DFT results

* amorphous SiO2 with 4.1 OH per nm², band of the Si-O stretch of OH bonded to Si (2 modes per cell) at the reacting site before the step O-H* + (O)2Hf(NEtMe)2* → (O)3Hf(NEtMe)* + HNEtMe (earlier: Hf(NEtMe)4 binds at O-H and loses NEtMe as HNEtMe, then the grafted group loses NEtMe as HNEtMe to another O-H), 1.5 nm² cell: rev-vdW-DF2 (remark: not checked against measurements; one small patch, and a learned potential made the glass) infrared intensity (per cell, field normal to the surface) 58 km/mol
* pristine Si(001)(2×1), band of the symmetric C-H stretch of CH3 bonded to Si (one mode per cell) at the reacting site after the step SiH3CH3(g) → SiH2CH3* + H* (at the two atoms of one dimer (bare Si and bare Ge)), supercell cross-section 2.4 nm²: r²SCAN+rVV10 (remark: not checked against measurements; the product may have lower forms) infrared intensity (per cell, field normal to the surface) 0.0 km/mol